Simulation summary

- ZrSn3Se8 (P-3m1, #164), shear strain of +1.12% between the [11-20] and [0001] directions: HSE06+D3 calculated E_gap 0.93 eV
- Ti4FeCo3 (I4/mmm), I4/mmm order with 50% unlike pairs: BEEF-vdW calculated E_gap 0.00 eV
- ordered In2.5Ga0.5AlNP3 (Cm, #8), -2% uniaxial strain parallel to [001]: HSE06 calculated E_gap 0.00 eV
- Mg5Hg2Se3Te4 (R3m, #160): HSE06 calculated E_gap 1.25 eV
- RbLiSnF6 (P312, #149): evGW@r2SCAN calculated E_gap 11.62 eV
- SrAuS2 (C2/m, #12): LC-ωPBE calculated E_gap 6.12 eV
- AuHg2AlSe4 (I-42m, #121): MS0 calculated E_gap 0.00 eV
- TiMoN2 (Pmm2, #25): HSE06 calculated E_gap 0.00 eV
- Ga4BPAs4 (Imm2, #44), +1% isotropic strain within the (100) plane: PBE0 calculated E_gap 1.66 eV
- CoPtMn2 (I-4m2, #119): PBEsol+DMFT calculated E_gap 0.00 eV
- W3ReO12 (I4mm, #107): WC calculated E_gap 0.00 eV
- Sr2TiIrO6 (C2/m, #12): r²SCAN calculated E_gap 0.00 eV